DFT results

According to HSE06, substitutional Pb on the Ta site in TaAs in I41md, #109 (site fraction 1/18) (remark: doubtful: it includes the strain energy of another functional's geometry) has a substitution energy E_sub of 5.27 eV.
At the r2SCAN level, substitutional As on the N site (next to 1 Ta and 5 Zr) in Zr5TaN6 in Pm, #6 (site fraction 1/12) shows a substitution energy E_sub of 4.88 eV.
According to r²SCAN+SOC, Mg substituting for Na (site 1 of 2) in Na2AgPbCl6 in R3 (1 in 8) has a substitution energy E_sub of -1.84 eV.
According to vdW-DF-cx, substitutional Cd on the Fe site in Rb3FeO3 in C2/m, #12 (site fraction 1/4) (remark: doubtful: it includes the strain energy of another functional's geometry) has a substitution energy E_sub of 1.49 eV.
According to OFR2, substitutional Ga on the Sn site (site 2 of 2) in SnSi2Ge3 in Pmm2, #25 (site fraction 1/8) (remark: doubtful: it includes the strain energy of another functional's geometry) has a substitution energy E_sub of -0.18 eV.
According to PBEsol, Ga substituting for Al in Ag2CuAl in P4mm (1 in 8) has a substitution energy E_sub of 0.31 eV.
According to PBEsol, substitutional Ni on the Zr site in ZrGeO4 in I41/a, #88 (site fraction 1/4) has a substitution energy E_sub of 11.34 eV.
At the PBEsol level, substitutional S on the Te site (4-fold site) in V4AgTe8 in I-4m2, #119 (site fraction 1/16) shows a substitution energy E_sub of -0.44 eV.
At the r²SCAN+rVV10 level, substitutional Mo on the Cr site in alpha-TiCr2 (site fraction 1/16) shows a substitution energy E_sub of 0.09 eV.
At the r²SCAN+SOC level, substitutional Mg on the In site in InAl5As6 in C2, #5 (site fraction 1/4) (remark: doubtful: it includes the strain energy of another functional's geometry) shows a substitution energy E_sub of 0.29 eV.
At the WC level, Pd substituting for Fe in Co2FeSi in Fm-3m (1 in 8) (remark: doubtful: it includes the strain energy of another functional's geometry) shows a substitution energy E_sub of 0.38 eV.
According to r2SCAN, substitutional Bi on the Te site (site 3 of 7) in Cd2Hg3Zn2Te7 in Cm, #8 (site fraction 1/21) has a substitution energy E_sub of 1.65 eV.